Calculations on an O atom (neighbours Ga at 1.87 Å (which has 4 O), In at 2.11 Å (4 O), In at 2.13 Å (5 O); 3.18 Å from the defect) at an O vacancy (charge +1; the missing O was bonded to 3 In and 1 Ga; nearest metals In at 2.0 Å, In at 2.3 Å, In at 2.5 Å, Ga at 2.7 Å and Zn at 3.5 Å) in low-density amorphous structure of InGaZnO4 at 4.75 grams per cubic centimetre with HSE06 on r2SCAN geometries (remark: not checked against measurements; a learned potential made the glass; this form is never the stable one in HSE06) yield a ¹⁷O isotropic hyperfine coupling constant of -39.2 MHz, a ¹⁷O hyperfine coupling Axx (smallest-magnitude principal value) of -26.2 MHz, an oxygen-17 principal hyperfine parameter A of intermediate magnitude of -26.5 MHz and a largest-magnitude ¹⁷O A-tensor principal component of -64.9 MHz.